Computed values

Compound	Space group	Case	Functional	Remark	Result	experiment
CsRbV2As4	F-43m	-	PET-MAD-S 1.6 (machine-learned potential)	-	shear modulus (Hill average) 3.23 GPa; Young's modulus (Hill average) 9.44 GPa; elastic constant C11 47.02 GPa; elastic constant C12 40.55 GPa; elastic constant C44 3.22 GPa; Poisson's ratio (Hill average) 0.463	-
ordered Ga₀.₄Al₀.₆P₀.₆As₀.₄	R3m	-0.5% (0001) biaxial strain	DFT (PBEsol)	-	energy relative to the unstrained cell 0.595 meV/atom; mean in-plane stress, positive in tension -0.902 GPa	-
KNaSiF6	P312	-	r2SCAN+SOC	-	energy of formation -3.36 eV/atom	-
MnMgC2O6	R-3	-	DFT (PBEsol)	-	largest spin moment on one atom 4.345 μB	-
MgAg₂SnS₄	P4̄2m	-1% (001) biaxial strain	r2SCAN+D3(BJ)-ATM	-	calculated smallest direct gap 0.977 eV	-
ruthenium monosilicide	Pnma	-	r2SCAN meta-GGA	without LO-TO splitting	top optical phonon 428 cm-1	-
Ag2CrInO4	C2/m	-	PBEsol+DMFT	not the ground state	largest lasting moment of a d shell in the paramagnet 2.948 μB; largest instantaneous moment of a d shell 3.081 μB	-
AgCuAl2	R3m	-	HISS	-	density of states within about 0.2 eV of the Fermi level 0.297 states/eV per atom	-
WTiC₂	R3̄m	-	HSE06 hybrid DFT	-	calculated band gap 0.00 eV	-
HfRuTi₂N₂	Pm	-	HSE06 hybrid DFT	-	density of states within about 0.2 eV of the Fermi level 0.337 states/eV per atom	-
ZrSSe	P3m1	-	r2SCAN+D3(BJ)	-	lattice constant a 3.727 Å; lattice constant c 6.010 Å; density 4.645 g/cm³; mean distance to the nearest neighbour 2.604 Å; shortest distance from Zr to its first shell of neighbours 2.560 Å; longest distance from Zr to its first shell of neighbours 2.692 Å	-
Zn₆S₅O	Pm	-	AM05	-	energy of formation -0.89 eV/atom	-
FrCu₃S₂	P3̄m1	-	PET-MAD-S 1.6 (machine-learned potential)	doubtful: it relaxed to a cell whose proportions differ from the given one's by over 8%	elastic constant C44 11.13 GPa; Poisson's ratio (Hill average) 0.289; longitudinal speed of sound in a polycrystal 2.096 km/s; transverse speed of sound in a polycrystal 1.142 km/s; elastic Debye temperature 124.0 K	-
NbAuAg	Cmme	-	HSE06 hybrid DFT	-	density of states within about 0.2 eV of the Fermi level 0.271 states/eV per atom	-
Ba₂OPo	P4/nmm	-	DFT-LDA	-	mean electron mass 0.28 m_e	-
rhombohedral LaGaO3	R-3c	+1.2% uniaxial strain along [1-100]	r2SCAN meta-GGA	-	lattice constant c 13.32 Å; density 7.194 g/cm³; mean distance to the nearest neighbour 2.067 Å; shortest distance from La to its first shell of neighbours 2.431 Å; longest distance from La to its first shell of neighbours 2.435 Å; mean transverse strain -0.353 %	unstrained LaGaO3 (perovskite, Pnma): density = 7.208 g/cm³ (from unit-cell volume); unstrained LaGaO3 (trigonal, R-3c): a = 5.543, c = 13.437 Å